Task: estimate the SevenNet-0 (machine-learned potential) result for a (0001)-oriented D019 Ni3Sn surface (8.4 Å slab).
Answer: specific surface energy 1.2 J/m2

Q: What does PBEsol+D3(BJ) give for a (11-20)-oriented rhombohedral Cd4HgS5 surface (No. 160) (8.3 Å slab) (remark: doubtful: it includes the strain energy of another functional's geometry)?
A: The specific surface energy is 0.7 J/m2.

Q: What does LDA give for the (110) surface of RuNiAl2 (P4/mmm) (6.3 Å film) (remark: doubtful: it includes the strain energy of another functional's geometry)?
A: The specific surface energy is 2.3 J/m2.

Task: estimate the PET-OMAD-S (machine-learned potential) result for a (100)-oriented orthorhombic Sn3Si2CGe4 surface (No. 44) (4.0 Å slab).
Answer: specific surface energy 0.7 J/m2